crystal  space group  system  functional  result
Si2GeSn  R-3m, #166  indium substitutional on silicon (InSi) (next to 1 Si and 3 Sn), 1 in 16  r²SCAN  electronic density of states near the Fermi level (within about 0.4 eV) 0.085 states/eV per atom
Y6AsSb5  C2/m, #12  -  PBEsol  electronic density of states near the Fermi level (within about 0.4 eV) 0.169 states/eV per atom
Pt3Al  I4/mcm  Ge substituting for Pt (site 1 of 2), 16.7% Ge  HSE12s  electronic density of states near the Fermi level (within about 0.4 eV) 0.344 states/eV per atom
Sc8In2AlGa  Imm2, #44  -  r²SCAN  electronic density of states near the Fermi level (within about 0.4 eV) 1.068 states/eV per atom; energy relative to the composition-weighted average of Sc4InAl and Sc4InGa in their P-6m2 forms -2.557 meV atom⁻¹